DFT results

[DFT (r2SCAN)] Ru2CaGeSi (space group P4/nmm): D_calc = 6.54 g cm⁻³, E_hull (compound itself excluded from the hull) = -1 meV atom⁻¹, E_coh per atom = 5.32 eV/atom, density of states at the Fermi level = 0.39 per eV per atom
[DFT (r2SCAN)] CsCuNiF6 (space group Imma): D_calc = 4.67 g cm⁻³, E_coh per atom = 3.90 eV/atom, density of states at the Fermi level = 0.217 per eV per atom
[DFT (PBE)] Cs2Mg3Se4 (space group Ibam), no spin: D_calc = 3.71 g cm⁻³, E_coh per atom = 3.13 eV/atom
[r²SCAN+rVV10] CsPdPtSe3 (space group C2/m): D_calc = 6.71 g cm⁻³, E_hull (compound itself excluded from the hull) = 1 meV atom⁻¹, E_coh per atom = 3.99 eV/atom
[DFT (PBE)] half-Heusler BiMgLi (space group F-43m): D_calc = 5.02 g cm⁻³, E_coh per atom = 2.31 eV/atom
[r²SCAN+U] CrAl3O6 (space group R32): D_calc = 4.32 g cm⁻³, E_hull (compound itself excluded from the hull) = 13 meV atom⁻¹
[DFT (r2SCAN)] CrZnO4 (space group Cmcm): D_calc = 4.21 g cm⁻³, E_hull (compound itself excluded from the hull) = -51 meV atom⁻¹, E_coh per atom = 4.49 eV/atom
[DFT (r2SCAN)] NiFeW2B2 (space group Pmn2_1): D_calc = 13.52 g cm⁻³, E_hull (compound itself excluded from the hull) = 57 meV atom⁻¹, E_coh per atom = 6.60 eV/atom, density of states at the Fermi level = 0.35 per eV per atom
[r²SCAN+rVV10] AlAcF6 (space group P4_2/mcm): D_calc = 5.77 g cm⁻³, E_hull (compound itself excluded from the hull) = 77 meV atom⁻¹, E_coh per atom = 5.81 eV/atom
[DFT (r2SCAN)] PdSi2 (space group Fm-3m): D_calc = 5.63 g cm⁻³, E_coh per atom = 4.62 eV/atom, density of states at the Fermi level = 0.28 per eV per atom
[r²SCAN+rVV10] KCs2P (space group F-43m): D_calc = 3.82 g cm⁻³, E_hull (compound itself excluded from the hull) = 35 meV atom⁻¹, E_coh per atom = 1.84 eV/atom
[DFT (PBE)] Na4ICl3 (space group P6_3/mmc): D_calc = 2.13 g cm⁻³, E_hull (compound itself excluded from the hull) = 55 meV atom⁻¹, E_coh per atom = 2.89 eV/atom
[r²SCAN+rVV10] Au2PbS2 (space group P4_12_12): D_calc = 9.27 g cm⁻³, E_hull (compound itself excluded from the hull) = 11 meV atom⁻¹, E_coh per atom = 3.67 eV/atom
[r²SCAN+rVV10] Ba2Cs3SbBr4 (space group R-3m): D_calc = 4.14 g cm⁻³, E_hull (compound itself excluded from the hull) = 40 meV atom⁻¹, E_coh per atom = 3.48 eV/atom
[DFT (r2SCAN)] PbNaF3 (space group Cmcm): D_calc = 6.38 g cm⁻³, E_hull (compound itself excluded from the hull) = 26 meV atom⁻¹, E_coh per atom = 3.99 eV/atom
[DFT (r2SCAN)] FeNaS2 (space group Cmce): D_calc = 2.62 g cm⁻³, E_hull (compound itself excluded from the hull) = 21 meV atom⁻¹, E_coh per atom = 3.80 eV/atom